Computed values

SnZr3, film with its surfaces parallel to the (001) planes, about 10 Å thick
functional: HSE06
work function φ: 4.11 eV

Sc3P2 [Pnma], (010) surface, 3.7 Å film
functional: WC
work function φ: 2.28 eV

(311) CaF2-type nickel disilicide surface, 14.6 Å film
functional: PBEsol
work function φ: 4.94 eV
experiment: NiSi2 (Fm-3m): work function 5.03 eV

(110) Al2Ag2Sr surface [P4/nmm, tetragonal], 4.4 Å film
functional: HSE06
work function φ: 3.39 eV

InZnSr4, film with its surfaces parallel to the (110) planes, about 8 Å thick, with Cd for the outermost In
functional: rMS-RPBEl
work function φ: 2.56 eV

(10-10) Ga3FeLa3Ge2 surface [P-62m, hexagonal], 6.2 Å film
functional: r2SCAN+rVV10
work function φ: 3.38 eV

(010) AlInPSb surface [P21/m, monoclinic], 9.9 Å film
functional: TASK
work function φ: 4.30 eV

WGe2 (tungsten digermanide) [I4/mmm, tetragonal], (101) facet, 9.2 Å film
functional: r2SCAN+SOC
work function φ: 4.88 eV

RhAg8 [I4/mmm], (001) surface, 8.1 Å film
functional: N12
work function φ: 4.11 eV

Cu2GeS2Te [Imm2], (100) surface, 5.9 Å film
functional: r2SCAN
work function φ: 5.39 eV

TaHf2S3Te3 [Cm, monoclinic], ultrathin sheet, 2 layers
functional: LDA
remark: doubtful
work function φ: 4.92 eV

(11-20) ScMgS2 surface [R-3m, rhombohedral], 5.4 Å film
functional: r2SCAN+rVV10
work function φ: 2.95 eV